| Crystal | Theory | Remark | ΔE‡ from the separately adsorbed reactants [eV] |
|---|---|---|---|
| *CH3CH + *O → *CH3C + *OH on Ru(10-15) | r²SCAN+rVV10//rev-vdW-DF2 | the same calculation in rev-vdW-DF2 missed its lab check | 1.49 |
| *CH2CC(O)CHCCC + *O → *CHCC(O)CHCCC + *OH on Ir(211) | r²SCAN+rVV10//rev-vdW-DF2 | the same calculation in rev-vdW-DF2 missed its lab check; a much lower path may exist | 2.18 |
| the reaction MoO2Br2* + Al* → MoO2Br* + AlBr* on Mo(321) | rev-vdW-DF2 | this method missed its lab check; the barrier may be too low, as DFT didn't follow the whole path | 0.66 |
| conversion of surface-bound cyclo[CH(O)CHCHCHCHCH] to cyclo[CCHCH(O)CHCHCH] by O adatoms, with OH* as co-product, on Rh(211) | optB88-vdW//rev-vdW-DF2 | the same calculation in rev-vdW-DF2 missed its lab check; a lower minimum lies just before the saddle | 1.11 |